Crystal, Symmetry, System, Theory, Mean distance to the closest neighbouring atom [Å], z_max − z_min of the slab's atomic positions [Å], Minimum interatomic distance [Å]
tetragonal PuOs2Si2, No. 139, "(100) face, 6.1 Å film", DFT-PBEsol, 2.509, 4.193, 2.313
tetragonal BaPdP, No. 109, "(100) face, 10.9 Å film", DFT-r2SCAN, 2.678, 9.169, 2.351
monoclinic LiMgCl2Br, No. 11, "(010) face, 11.3 Å film", DFT-HSE06, 2.416, 10.39, 2.308
hexagonal Mg2Ga, No. 189, "(10-10) face, 18.7 Å film", DFT-r2SCAN, 2.888, 17.18, 2.784